a-SiO2 with 4.1 OH/nm², reaction O-H* + (O)2GaEt* → (O)3Ga* + C2H6 (later ligand exchange; following O-H* + GaEt3 → O-GaEt2* + C2H6 and then O-H* + O-GaEt2* → (O)2GaEt* + C2H6; the grafted Ga is bonded to two O of the surface), 1.45 nm² cell / transition-state theory on ωB97M-V//r²SCAN+rVV10 (remark: r2SCAN+rVV10 missed its lab check on barriers; may be largely strain; one patch of a glass that a learned potential made) / lg(k/s⁻¹) at 100 °C -13.2 / lg(k/s⁻¹) at 200 °C -7.8 / lg(k/s⁻¹) at 300 °C -4.3 / lg(k/s⁻¹) at 400 °C -1.8
reaction Ru(tmm)(CO)3* → Ru(CH2C(CH)CH2)(CO)3* + H* on Ru(0001) precovered with 3.1 tmm per nm², 1.59 nm² cell, tmm: trimethylenemethane / rev-vdW-DF2 (remark: this method missed its lab check on clean surfaces' barriers) / activation energy (Ea) relative to the adsorbed reactant state 1.05 eV / transition-state energy referenced to the vapor-phase reactant 0.58 eV
amorphous InGaZnO4 with a low mass density of 5.53 g cm⁻³, In atom (bonded to 6 O; to 5 O without the defect; 2.50 Å from the defect) at interstitial H (charge -1; as a hydroxyl; nearest metals In at 2.5 Å, In at 2.7 Å, Zn at 2.7 Å, In at 2.7 Å and In at 2.9 Å) / LAK on r²SCAN geometries (remark: such values missed their lab check, which had only other elements; a learned potential made the glass; metals trap two of the electrons, and in HSE06 such forms are almost never as stable as charge +1; includes a lasting rearrangement of the glass) / ¹¹⁵In C_Q -160 MHz
a-HfO2 (6.7 OH/nm²), reaction Hf(NMe2)4 → HfC8H24N4(H)* (in which the surface's O-H bond parts, with what it took from the surface in brackets; Hf(NMe2)4 = tetrakis(dimethylamido)hafnium) at a full inhibitor layer of acetylacetone (enol) (bound by Hacac + OH* → C5H7O2* + H2O; 3.3 per nm²), 1.19 nm² cell, gas at 10 Pa / transition-state theory on r²SCAN+rVV10 (remark: not checked against measurements; one patch of a glass that a learned potential made; with estimated vibrations) / Arrhenius activation energy referenced to the adsorbed state at 250 °C 0.93 eV / base-10 logarithm of the Arrhenius A factor for reaction from the adsorbed precursor state in s⁻¹ at 250 °C 8.7 / log10 of the forward rate constant from the adsorbed state (s⁻¹) at 250 °C -0.2 / log10(k_−1/s⁻¹) for the reverse step at 250 °C 8.2 / log10(r_fwd / s⁻¹) per site at 250 °C, reverse reaction neglected -9.2
carbon-doped oxide (SiCOH) with one CH3 for every three Si (amorphous Si30C10O55H30 model), reaction Si-O + H2 → Si-H + H-O of one molecule with one Si-O bond, at one 1.6 Å bond picked as typical, with the attacked Si bonded to 4 O, and the leaving O to 2 Si at an angle of 164° to the bond / r²SCAN+rVV10 (remark: barely checked against measurements; the glass is a bond-switching model; probably about 0.2 eV too low, to judge by coupled cluster on molecules) / TS energy (relative to the isolated molecule and bare glass) 2.68 eV / activation energy Ea from the lowest-energy pre-reaction state at the bond 2.74 eV
the reaction cyclo[C(CC)CHCHCHCH]* → CHCHCHCHCCC* on Mo(110) / harmonic transition-state theory on optB88-vdW//rev-vdW-DF2 (remark: the same calculation in rev-vdW-DF2 missed its lab check on barriers) / log10 kf(200 °C) in s⁻¹ 3.5 / log10 kf(300 °C) in s⁻¹ 5.3 / log10 kf(400 °C) in s⁻¹ 6.5 / 300 °C reverse rate constant, log10(k/s⁻¹) 3.7
otherwise clean Si(001)-2×1 under +1.5% in-plane strain, reaction H* + H* → H2(g) (recombinative desorption) at neighbouring atoms of two dimers in one row (Si-H and Si-H), 2.44 nm² cell / rev-vdW-DF2//r²SCAN+rVV10 (remark: not checked against measurements; a bare dimer is flat rather than buckled in some state; on this stretched face a flat dimer may be lower) / reaction energy to the separated products 1.58 eV / reaction energy to the adsorbed products, before desorption 1.89 eV / desorption energy of the volatile product -0.31 eV
4H-SiC (P63mc), Si on C's site next to interstitial C, 4H polytype, charge 0, on the C site with 4 Si at 1.89 Å, atom: C with 1 C at 1.49 Å and 3 Si at 1.77 to 1.86 Å, part of the defect / PBEsol ΔSCF on r²SCAN geometries (remark: such values missed their lab check; less sure, as charge may have moved towards the hole) / C 1s core-level binding energy shift relative to the average over C sites in the perfect crystal -0.47 eV
gaseous 1,2,4-triazole, N atom (bonded to C and N), isolated molecule / PBEsol ΔSCF on r²SCAN+rVV10 geometries / N 1s BE (vs. E_vac, one-point calibration to experiment) 405.91 eV / N 1s XPS peak shift in binding energy, referenced to N with 3 bonded H neighbours in NH3 vapour 0.39 eV
beta-Si3N4, H_i-v_N complex, charge -1, spin 1/2, on the N site with 3 Si at a mean 1.74 Å, about C1 symmetry, nucleus: Si with 1 H at 1.58 Å and 3 N at 1.74 to 1.77 Å, with the most spin / r²SCAN on HSE06 geometries (remark: this charge is never the stable one; the isotropic part lacks core polarization) / isotropic hyperfine constant a(²⁹Si) -538 MHz / anisotropic ²⁹Si hyperfine constant b (A∥ = a + 2b) -32.3 MHz